Computed values

We ran r²SCAN-D4//PBE0-D3(BJ) on the gas-phase reaction [RhCl(PF3)2]2 → 2 RhCl(PF3)2 (remark: not checked against measurements) and found that its dissociation enthalpy at 298 K is 237.7 kJ/mol.